According to DFT-HSE06, (PCl4)(TeCl5) (space group P4/n) has a calculated minimum direct band gap of 2.14 eV.

According to optB88-vdW, BaGeRh (space group #129) has a mean atomic volume of 27.7 A^3/atom.

At the r²SCAN+rVV10 level, HLi3MoO5 (space group #9) shows a net magnetic moment μ of 0.00 μ_B/atom.

At the r²SCAN+rVV10 level, Ba3F4Sb (space group #55) shows a mean atomic volume of 24.5 A^3/atom.

At the r²SCAN+rVV10 level, Ti2O3F (space group Pnnm) shows a net magnetic moment μ of 0.00 μ_B/atom.

According to DFT-r2SCAN, B4NbY (space group #191) has a formation energy with respect to competing phases of -57 meV atom⁻¹ and an electronic density of states at the Fermi level N(E_F) of 0.16 per eV per atom.

At the DFT-r2SCAN level, IrSi3 (iridium trisilicide) (space group #194) shows a mass density of 7.66 g/cm³, a formation energy with respect to competing phases of 657 meV atom⁻¹, a crystal binding energy relative to isolated atoms of 5.07 eV per atom and an electronic density of states at the Fermi level N(E_F) of 0.46 per eV per atom. Measurements on it find a density of 8.45 g/cm³ (hexagonal, AsNa3 type).

According to DFT-r2SCAN, CsCu3O2 (space group P-3m1) has a high-frequency dielectric constant ε_∞ (r2SCAN) of 4.67.